Computed values

Q: What does one-shot HSE06 on r2SCAN+rVV10 orbitals and geometries give for a free-standing (001) film of 4 cation layers cut from polar orthorhombic (Pca21) Hf0.5Zr0.5O2 (polar axis c, Hf and Zr in alternate planes, with 2 H2O taken up on each face per 26 Å² cell, faces named by its polarization as cut) (remark: not checked against measurements; the film left that phase as it relaxed, and what it became depends on the search)?
A: The surface excess energy per unit area relative to the parent crystal and gaseous H<sub>2</sub>O at 0 K, averaged over both sides is -0.121 J/m² and the total energy referenced to the bulk monoclinic (P21/c) crystal and isolated H<sub>2</sub>O molecules at T = 0 K is 17.0 meV per cation.